DFT results

- Fddd BaAu2P4(001) on F-43m ScAuSn(110): r2SCAN+rVV10 work of separation (WoS) 1.94 J/m^2
- SrGaTaO5 [C2/c], Mg on Ga's site, in the growth that favours it most: r2SCAN with HSE06 band edges defect formation energy at mid-gap 0.69 eV
- Au₂GeP₂ [C2/m, #12]: r2SCAN asymmetry parameter of the electric field gradient at Ge 0.05
- Mg₅Pd₂Au [Pbam, #55]: r2SCAN Au quadrupolar coupling magnitude 28.7 MHz, Au NQR frequency ν_NQR (highest line) 14.6 MHz
- Ta₅Mo₄Au [P4/mmm, #123], Au-197 Mossbauer data: r2SCAN QS(Au) -1.44 mm/s, gold electric field gradient (V_zz) -13.6 ×10²¹ V/m², asymmetry parameter of the electric field gradient at Au 0.00
- IrO(PO₄) [C2/c, #15]: r2SCAN iridium electric field gradient (V_zz) 16.7 ×10²¹ V/m², asymmetry parameter of the electric field gradient at Ir 0.66, Ir quadrupolar coupling magnitude 330 MHz, Ir NQR frequency ν_NQR (highest line) 177 MHz, asymmetry parameter of the electric field gradient at P 0.10
- NaTeF₆ [P312, #149]: r2SCAN electron effective mass m* 7.40 m0
- BaMnAgP [P4/nmm, #129]: r2SCAN with spin–orbit coupling orbital magnetic moment of manganese with spins along c 0.008 Bohr magnetons, μ_orb of Mn (spins ∥ a) 0.012 Bohr magnetons
- GaSb₀.₈₁₂₅As₀.₁₈₇₅/AlSb₀.₄₃₇₅P₀.₅₆₂₅, (001) orientation, at the in-plane lattice constant of InP: HSE06 with spin–orbit coupling (remark: the electron barrier from the first layer into the second and hole barrier from the first layer into the second missed their lab checks) conduction band offset of AlSb0.4375P0.5625 with respect to GaSb0.8125As0.1875 -0.120 eV
- Fe₂Rh₄ZnGa [P4/mmm, #123]: r2SCAN with spin–orbit coupling MAE density -0.013 MJ/m³, magnetocrystalline anisotropy energy -0.0042 meV per magnetic atom
- Ru(0001)–berlinite-structured AlPO₄(101̄2) interface: r2SCAN+rVV10 with HSE06 band edges Φ_Bn 2.99 eV
- Tl₅AuCl₈ [I4̄, #82], Au-197 Mossbauer data: r2SCAN+rVV10 QS(Au) 0.17 mm/s, gold electric field gradient (V_zz) 1.59 ×10²¹ V/m², asymmetry parameter of the electric field gradient at Au 0.00
- γ-GeSe [P63mc]: r2SCAN with spin–orbit coupling (remark: The undoped crystal's own electrons and holes change the coefficient by 10 μV/K or more up to 10¹⁹ per cm³ at 300 K, up to 10²⁰ at 600 K and up to 10²⁰ at 900 K, and the second set's often at heavier doping and lower temperature too. Those values, of which some even have their sign reversed, hang on the gap, and on giving electrons and holes the same relaxation time. r2SCAN usually makes a gap too narrow. HSE06 gives these bands a gap of 0.21 eV) thermopower of the undoped material at room temperature assuming DOS-proportional scattering 47 μV/K
- LiOsCl₆ [C2/m, #12], Os-189 Mossbauer data: r2SCAN+rVV10 quadrupole coupling eQV_zz at the Os site -4.00 mm/s, osmium electric field gradient (V_zz) -5.61 ×10²¹ V/m², asymmetry parameter of the electric field gradient at Os 0.38
- TiFeGe [Pnma]: r2SCAN Curie transition temperature 724 K, mean-field ordering temperature 1120 K, θ_CW 1120 K, spin-wave bandwidth 468 meV, spin-wave stiffness constant D 557 meV Å², exchange stiffness constant A_ex 11 pJ/m
- Bi₃InSn₂Se₈ [C2/m, #12], Mn on the In site, in the growth that favours it most: r2SCAN+rVV10 with HSE06 band edges (remark: further charges may be stable) defect formation energy at mid-gap 0.51 eV
- YCr₄Al₈ [I4/mmm, #139]: r2SCAN antiferromagnetic-to-paramagnetic transition temperature 1740 K, maximum magnon velocity 130 km/s
- Na₈CeSi₆O₁₈ [R3̄m, #166], free carriers (electrons): r2SCAN with spin–orbit coupling (remark: The undoped crystal's own electrons and holes change the coefficient by 10 μV/K or more up to 10¹⁸ per cm³ at 900 K, and the second set's often at heavier doping and lower temperature too. Those values hang on the gap, and on giving electrons and holes the same relaxation time. r2SCAN usually makes a gap too narrow. HSE06 gives these bands a gap of 3.84 eV; The electrons are so heavy that they may hop rather than move in bands, which the calculation assumes) Seebeck coefficient at 900 K and a carrier concentration of 1e+18 cm⁻³ -715 μV/K
- Fe₄Co [C2/m, #12]: r2SCAN with spin–orbit coupling MAE density 0.0044 MJ/m³, magnetocrystalline anisotropy energy 0.0003 meV per magnetic atom
- MgNiPt4Ga2 [P4/mmm]: r2SCAN platinum electric field gradient (V_zz) 15.2 ×10²¹ V/m², asymmetry parameter of the electric field gradient at Pt 0.63
- Sc₂PtAu₆ [C2/m, #12]: r2SCAN platinum electric field gradient (V_zz) -20.5 ×10²¹ V/m², asymmetry parameter of the electric field gradient at Pt 0.61
- B2 VRu: r2SCAN spin-wave stiffness constant D 1550 meV Å², exchange stiffness constant A_ex 18 pJ/m
- Ag₂O₃ [Fdd2, #43], Ag self-interstitial, in equilibrium with the phases into which the crystal would decompose: r2SCAN with HSE06 band edges E_f(q = +4, E_F = E_VBM) -0.96 eV, E_f(q = +1, E_F = E_VBM) 0.07 eV
- KIrBeH₆ [P312, #149]: r2SCAN iridium electric field gradient (V_zz) 14.7 ×10²¹ V/m², asymmetry parameter of the electric field gradient at Ir 0.00